Simulation summary

Task: estimate the LAK on r2SCAN geometries result for an O atom (bonded to 1 Ga and 2 Zn at 1.81 to 2.01 Å) in non-crystalline Ga-Zn oxide of metal composition Ga:Zn = 1:5 (quenched structure 2, no defects) (remark: such values missed their lab check; a learned potential made the glass).
Answer: C_Q (e²qQ/h) of ¹⁷O 4.13 MHz

Q: What does ωB97M-V/C-PCM//B3LYP-D4 give for Si–H bond scission by OH⁻(aq) in the Si(OSiH3)2(SiH3)–H cluster representing the native oxide of Si (plus 3 explicit H2O, etchant conc. 1 M, proceeding associatively) (remark: this method missed its lab check)?
A: The G_rel of the reactant complex (RC) at 25 °C, with the infinitely separated reactants set to zero is 42.7 kJ mol⁻¹, the activation free energy ΔG‡ from the isolated reactants to TS1 at 25 °C (H transfer with formation of the Si-O bond) is 36.4 kJ mol⁻¹, the G(adduct intermediate) − G(separated reactants) at 25 °C is -2.9 kJ mol⁻¹, the ΔG‡ of TS2 measured from the separated reactants at 25 °C (Si–H scission and 2 H transfers) is 23.4 kJ mol⁻¹ and the product-complex free energy at 25 °C, referenced to the free reactants is -111.4 kJ mol⁻¹.

Q: What does RPBE//r2SCAN+rVV10 give for the reaction Ga(Me2amd)3* → Ga vacancy + Ga(Me2amd)3(g) (Me2amd = N,N'-dimethylacetamidinate) at a top Ga atom (originally bonded to 3 F and 2 O) on fluorinated β-Ga2O3(010), with 11.6 F per nm² (1.37 nm² cell) (remark: not checked against measurements; a state is an ion pair, not a neutral adsorbed molecule; a state may be metastable; the surface is metastable, as it has a lower form)?
A: The ΔE_des of the etch product is 1.74 eV.

Q: What does ωB97M-V//r2SCAN+rVV10 with a CCSD(T) cluster correction give for the etch step (*O)SiF3 + HCl(g) → *OH + SiClF3(g) (HCl breaking the last Si-O back bond; once the site has reacted with 2 HF) on OH-covered SiO2 (101) surface (α-cristobalite model) with 4.9 (Si-O)3Si-OH groups per nm² (surface area of 1.63 nm² per cell) (remark: r2SCAN+rVV10 missed its lab check on barriers)?
A: The Ea from the adsorbed state is 1.54 eV, the transition state energy with respect to the separated reactants is 1.11 eV and the reverse barrier height referenced to the adsorbed products is 0.87 eV.

Q: What does HSE06 on r2SCAN geometries give for an In atom (bonded to 5 O and 1 H; to 6 O without the defect; 1.98 Å from the defect) at an O vacancy holding one H (charge +1; as H on metal; the missing O was bonded to 3 In and 1 Zn; nearest metals Zn at 1.9 Å, In at 2.2 Å, In at 2.6 Å, In at 2.7 Å and Zn at 2.7 Å) in amorphous In-Zn oxide (In:Zn = 1:1) (remark: such values missed their lab check, which had only other elements; a learned potential made the glass)?
A: The C_Q (e²qQ/h) of ¹¹⁵In is -118 MHz.

Q: What does r2SCAN+rVV10 give for Cd adatom on a free-standing graphene monolayer with one missing C atom (at its adsorption site) (remark: this method missed its lab check)?
A: The atom-to-midplane distance of the sheet is 2.25 Å.

Task: estimate the r2SCAN + one-dimensional multiphonon theory with HSE06 coupling result for an Ir-for-Ga substitution in CuAu-type In0.5Ga0.5As (spin magnetic moments of 1 and 2 μB in charge states +1 and 0, respectively) (remark: the spin is unsure; one charge would lose its carrier to a band; from an extrapolated curve; such values missed their lab check badly, and real capture can be far faster).
Answer: direct multiphonon hole capture cross-section at room temperature, charge state 0 2.6e-15 cm²

Q: What does LAK give for SrPdIn2 (space group Cmcm) (r2SCAN structure, axes a < c < b)?
A: The Sharvin conductance per unit area through the (001) plane is 0.464 ×10¹⁵ S/m², the Sharvin conductance per unit area through the (100) plane is 0.383 ×10¹⁵ S/m², the Sharvin conductance per unit area through the (010) plane is 0.331 ×10¹⁵ S/m², the Sharvin conductance per unit area through the (110) plane is 0.378 ×10¹⁵ S/m², the Sharvin conductance per unit area through the (101) plane is 0.409 ×10¹⁵ S/m² and the Sharvin conductance per unit area through the (011) plane is 0.442 ×10¹⁵ S/m².

Task: estimate the HSE06 on r2SCAN geometries result for a Zn atom (bonded to 4 O and 1 H; to 5 O without the defect; 1.68 Å from the defect) at an O vacancy holding one H (charge +1; as H on metal; the missing O was bonded to 1 In, 1 Ga and 2 Zn; nearest metals Zn at 1.7 Å, Zn at 1.9 Å, Ga at 2.2 Å, In at 2.5 Å and Zn at 3.1 Å) in a-InGaZnO4 (low density, 4.75 g/cc) (remark: such values missed their lab check; a learned potential made the glass).
Answer: C_Q (e²qQ/h) of ⁶⁷Zn 17.6 MHz

Q: What does ωB97X-D3(BJ) give for the transition state of the gas-phase reaction HfCpCl3 + cyclo[OSiH2OSiH2] → Hf(OSiH2OSiH2(cyclo[CHCHCHCHCH]))Cl3 (singlet path; second reactant: a molecular model of a siloxane ring of two Si; surface modeled: silica)?
A: The Hf···C separation in the bond undergoing cleavage is 2.49 Å, the order of the breaking hafnium-carbon bond from Mayer analysis is 0.84, the Si···O separation in the bond undergoing cleavage is 1.88 Å, the order of the breaking silicon-oxygen bond from Mayer analysis is 0.60, the length of the forming Hf–O bond is 2.07 Å and the Mayer bond order of the developing hafnium–oxygen bond is 0.61.

Q: What does DFT-PBEsol give for randomly placed Al atoms on Cu sites in CuAl (space group C2/m) (6.0 per 100 lattice sites, or 12% of the Cu sites)?
A: The typical Cu–Cu nearest-neighbor distance is 2.57 Å, the typical dNN(Cu→Al) is 2.45 Å and the typical Al–Al nearest-neighbor distance is 2.72 Å.

Task: estimate the CCSD(T)//ωB97X-D3(BJ) result for the gas-phase ion-pair formation e⁻ + SnH2(PMe3) → SnH2⁻ + PMe3⁺ + e⁻ (remark: not checked against measurements).
Answer: thermochemical threshold at 0 K 7.83 eV

Q: What does ωB97M-V//ωB97X-D3(BJ) give for gaseous InF3(CO) (name: carbonyltrifluoroindium)?
A: The proportion of F 2p character in the vertically ionised molecular orbital is 96 % and the rms radius of the orbital vacated by ionization without geometry relaxation is 2.0 Å.

Task: estimate the B3LYP-D4/C-PCM with 12 explicit outer waters result for aqueous [B(C6H5O2)(OH)2] (trigonal planar, singlet, ligand bound by 1 phenolic O, protonated at phenolic O; ligand, in any protonation state: catecholate).
Answer: mean bond length from B to the ligand's phenolic O 1.388 Å, ⟨r(B–OOH)⟩ 1.363 Å, number of hydrogen bonds donated to outer-sphere water molecules 3 and number of hydrogen bonds donated to the solute by outer-shell water molecules 3

Task: estimate the DFT (LDA) result for wurtzite Al0.75Sc0.25N with P on 8.33% of the anion sites (stress-free, one quasi-random Al36Sc12P4N44 cell, single domain) (remark: not checked against measurements).
Answer: e33 piezoelectric coefficient 2.48 C/m2, e31 piezoelectric coefficient -0.69 C/m2, e15 piezoelectric coefficient -0.24 C/m2 and e31,f piezoelectric coefficient of a substrate-clamped film -1.93 C/m2

Q: What does DFT-r2SCAN give for I hopping between interstitial positions in W (tungsten) (space group Im-3m, #229) (highest-energy transition state of 3D migration, I neighboring 8 W, host W off-site)?
A: The vibrational quantum of I for the lower of two modes orthogonal to the reaction coordinate (rigid host) is 28 meV and the higher vibrational energy ħω of I perpendicular to the migration path (host atoms fixed) is 35 meV.

Q: What does rev-vdW-DF2 give for RuO(tmm) adsorbed on Ru(0001) (tmm: trimethylenemethane)?
A: The net charge of the adsorbed species by Bader analysis is -0.88 e, the adsorbate-induced work function change, one adsorbate per 1.02 nm² is -0.79 eV and the upper end of the adsorbate's harmonic vibrational spectrum is 3003 cm-1.

Task: estimate the CCSD(T)//ωB97X-D3(BJ) result for gaseous NsBu2 (name: di-sec-butylaminyl radical).
Answer: AEA 0.90 eV

Q: What does rev-vdW-DF2//r2SCAN+rVV10 give for the reaction O-H* + GaMe3 → O-GaMe2* + CH4 (GaMe3 = trimethylgallium) on OH-terminated amorphous HfO2 (6.7 OH nm⁻²) (A = 1.19 nm² per cell) (remark: not checked against measurements; one patch of a glass that a learned potential made)?
A: The energy change of reaction from isolated reactants to adsorbed products is -2.12 eV, the net reaction energy with reactants and products at infinite separation is -1.94 eV and the by-product desorption energy is 0.19 eV.

Task: estimate the DFT-r2SCAN result for a Cl-for-O substitution in rock-salt magnesium oxide (in the q = +1 charge state).
Answer: chlorine–magnesium distance for the 6 closest magnesium neighbors 2.31 Å and harmonic chlorine–magnesium stretch constant for the 6 closest magnesium atoms 5.4 eV/Å²

Task: estimate the RPBE//rev-vdW-DF2 result for the AlCl3 adsorbate on Mo(111) (remark: the same calculation in rev-vdW-DF2 missed its lab check on binding energies).
Answer: adsorption Gibbs free energy ΔG_ads(T, p) at T = 200 °C and p = 10 Pa, harmonic approximation -1.57 eV, adsorption Gibbs free energy ΔG_ads(T, p) at T = 300 °C and p = 10 Pa, harmonic approximation -1.31 eV and adsorption Gibbs free energy ΔG_ads(T, p) at T = 400 °C and p = 10 Pa, harmonic approximation -1.06 eV

Q: What does DFT-r2SCAN give for slip by 1/2[1-10] on (111) in AlSb (space group F-43m) (in the shuffle set, under 2% compressive biaxial strain in the plane)?
A: The modulus of the Burgers vector for this slip is 4.281 Å.

Task: estimate the r2SCAN+rVV10//rev-vdW-DF2 result for the CoO(CH2CHCH2) adsorbate on Co(0001) (remark: the same calculation in rev-vdW-DF2 missed its lab check).
Answer: ΔEf [Co(s), CH4(g), H2O(g), H2(g) reference] 2.53 eV

Task: estimate the ωB97M-V/SMD//B3LYP-D4 result for the third intermediate in the aqueous cleavage of the Si-N bond of Si(NH2)3-N(SiH3)2 (a cluster model of silicon nitride) by H3PO4 (3 further explicit waters, etchant at 1 mol/L, associative path; at this point: adduct).
Answer: Wiberg bond index of the Si–N bond to the leaving group 0.76, IAO net charge q(Si) of the central atom 1.76 e, q_IAO(leaving N) -1.33 e and Wiberg bond order of the new Si–O bond 0.76